Compound	Space group	System	Theory	Remark	Result
monoclinic hafnia	-	nearest-neighbor Zr_{Hf}–Ti_{Hf} pair, charge -2, spin 1, about C1 symmetry, nucleus: O with 3 Hf at 2.09 to 2.18 Å and 1 Ti at 2.29 Å, 2.29 Å from the atom with the most spin	PBEsol on HSE06 geometries	-	isotropic ¹⁷O hyperfine coupling a 1.98 MHz; axial ¹⁷O hyperfine coupling b (A∥ = a + 2b) 0.60 MHz; quadrupole coupling eQVzz/h of ¹⁷O -0.83 MHz; net spin on the atom (in its Voronoi cell) 0.030 electrons
α-aluminum oxide	R-3c, rhombohedral	Na_{Al}, charge -1, spin 1/2, about C1 symmetry, nucleus: Na with 6 O at 2.04 to 2.25 Å, part of the defect, 2.1 Å from the atom with the most spin	DD-PBE0 on HSE06 geometries	the isotropic part lacks core polarization	isotropic ²³Na hyperfine coupling a 8.17 MHz; axial ²³Na hyperfine coupling b (A∥ = a + 2b) 7.55 MHz
lone Co adatom on stepped Os(0001) at the B step (triangular microfacet)	-	-	RPBE	the same calculation in r2SCAN+rVV10 missed its lab check on barriers	hopping barrier on the upper terrace 0.306 eV; hopping barrier along the step's foot 0.483 eV
hexagonal lanthana	P-3m1, trigonal	nearest-neighbor H_{i}–Hf_{La} pair, global-minimum configuration found for each charge state	DD-r²SCAN	not checked against measurements	lowest principal value of the elastic dipole (positive if it expands the crystal) (charge 0) -5.3 eV; middle principal value of the elastic dipole (positive if it expands the crystal) (charge 0) -2.8 eV; highest principal value of the elastic dipole (positive if it expands the crystal) (charge 0) 2.6 eV
step Ir(C8H12)* → Ir* + C8H12* on Ir(100)	-	cod: 1,5-cyclooctadiene	harmonic transition-state theory on rev-vdW-DF2	this method missed its lab check on barriers; a much lower path may exist; no saddle was found on the path	log10 of the forward rate constant in s⁻¹ (200 °C) -1.2; log10 of the forward rate constant in s⁻¹ (300 °C) 1.4; log10 of the forward rate constant in s⁻¹ (400 °C) 3.2; log10 of the backward rate constant in s⁻¹ (300 °C, per site at unit coverages) 5.6
a free-standing (0001) film of 6 cation layers cut from wurtzite (P63mc) GaN	-	2×2 cell, with 2 × (NH2⁻ added on the positive face and H⁺ added on the negative face) per 35 Å² cell	r²SCAN+rVV10	not checked against measurements	spacing between cation layers 1 and 2 (counted from the polarization's positive face) 2.581 Å; spacing between cation layers 2 and 3 (counted from the polarization's positive face) 2.585 Å; spacing between cation layers 3 and 4 (counted from the polarization's positive face) 2.578 Å; spacing between cation layers 4 and 5 (counted from the polarization's positive face) 2.578 Å; spacing between cation layers 5 and 6 (counted from the polarization's positive face) 2.583 Å
niobium disilicide	P6222, hexagonal	Na diffusing interstitially	r2SCAN meta-GGA	-	magnetic moment of Na (in the lowest state) 0 μB; relaxation volume (in the lowest state) 23.9 Å³; shortest Na-Si distance (in the lowest state) 2.33 Å; shortest Na-Nb distance (in the lowest state) 2.53 Å
amorphous InGaZnO_x (In/Ga/Zn molar ratio 3/1/1)	-	In atom (bonded to 5 O; 3.37 Å from the defect) at an O vacancy with one H 3.9 Å away (charge -1; as H on metal; the missing O was bonded to 2 In and 1 Zn; the metals nearest to the vacant site are Ga at 1.1 Å, Zn at 1.8 Å, Zn at 2.0 Å, In at 3.3 Å and Zn at 3.4 Å)	LAK on r²SCAN geometries	such values missed their lab check, which had only other elements; a learned potential made the glass; it may ionize in a larger cell; metals trap two of the electrons, and in HSE06 such forms are almost never as stable as charge +1	quadrupole coupling C_Q of ¹¹⁵In 218 MHz